Calculated properties

BaFeNiP2 in F222, no. 22 was studied in optB88-vdW, where its D(E) averaged from about 0.4 eV below to about 0.4 eV above EF equals 0.670 states/eV per atom and its largest local magnetic moment (spin contribution) equals 1.127 μB. SrPt3B in P4mm, no. 99 was studied in PET-OMat-S (machine-learned potential), where its volume per atom equals 16.9 Å³/atom.